Computed values

rev-vdW-DF2 gives single Hf atom on freestanding 1H-NbS2 monolayer with an S divacancy formed by removing the top and bottom S atoms of one column (at the transition state for passing through) a distance from the sheet's mid-plane of 1.48 Å, a Bader charge of Hf of 1.21 e, an atomic moment of hafnium by Hirshfeld analysis of 0.00 μ_B, a total magnetic moment of 0.0 μ_B, a d_min(Hf–S) of 2.42 Å and a d_min(Hf–Nb) of 2.93 Å.
r2SCAN+rVV10 gives one B atom on free-standing monolayer h-BN with a six-atom hole (one ring) whose 6 rim atoms each carry one H (where it lands) a distance from the midplane of the sheet of 1.60 Å, a Bader charge on B of 0.35 e, a B magnetic moment integrated in the PAW sphere of 0.34 μ_B, a closest B···N contact distance between guest and sheet of 1.55 Å, a shortest distance from the guest B to the sheet's B of 1.69 Å and a max. atomic displacement (sheet) of 0.85 Å.
r2SCAN+rVV10 predicts that free-standing defect-free H-phase MoS2 monolayer with one In adatom, at 2% biaxial tensile strain (at the transition state for passing through) has a distance from the sheet's mid-plane of 1.46 Å, a Bader charge of In of 0.90 e, an atomic moment of indium by Hirshfeld analysis of 0.00 μ_B, a total magnetic moment of 1 μ_B, a d_min(In–S) of 2.28 Å and a d_min(In–Mo) of 2.55 Å.
r2SCAN+rVV10 predicts that one N atom on free-standing graphene with a six-atom hole (one ring) (where it lands) has a distance from the midplane of the sheet of 0.01 Å, a Bader charge on N of -0.97 e, a N magnetic moment integrated in the PAW sphere of 0.00 μ_B, a closest N···C contact distance between guest and sheet of 1.41 Å, a max. atomic displacement (sheet) of 0.33 Å and a total spin magnetic moment of 0.00 μ_B.
r2SCAN+rVV10 gives lone Sr adatom on a suspended 1H-MoS2 sheet, one layer thick, where the three S columns around one ring are vacant (at the transition state for passing through) a distance from the sheet's mid-plane of 0.01 Å, a Bader charge of Sr of 1.15 e, an atomic moment of strontium by Hirshfeld analysis of 0.07 μ_B, a total magnetic moment of 0.0 μ_B, a d_min(Sr–Mo) of 2.49 Å and a d_min(Sr–S) of 2.91 Å.
r2SCAN+rVV10 gives one O atom on free-standing monolayer 1H-WSe2 with two Se vacancies, one in each face and as close as they can be (where it lands) a distance from the midplane of the sheet of 1.17 Å, a Bader charge on O of -1.10 e, an O magnetic moment integrated in the PAW sphere of 0.00 μ_B, a closest O···W contact distance between guest and sheet of 2.05 Å, a max. atomic displacement (sheet) of 0.07 Å and a total spin magnetic moment of 0.00 μ_B.
r2SCAN+rVV10 gives lone V adatom on a suspended 1H-MoS2 sheet, one layer thick, where the three S columns around one ring are vacant (where it lands) (remark: this method missed its lab check) a distance from the sheet's mid-plane of 1.43 Å.